Computed values

rutile SnO2 [P42/mnm], Y on Sn's site, charge 0, spin 1/2, about Cs symmetry, nucleus: Sn with 6 O at 2.03 to 2.08 Å, 4.96 Å from the atom with the most spin, mean of 2 alike | HSE06 hybrid DFT (remark: the isotropic part lacks core polarization) | smallest-magnitude principal value of the ¹¹⁹Sn hyperfine tensor 11.0 MHz | intermediate-magnitude principal value of the ¹¹⁹Sn hyperfine tensor 13.1 MHz | tin-119 hyperfine tensor eigenvalue with the largest absolute value 13.2 MHz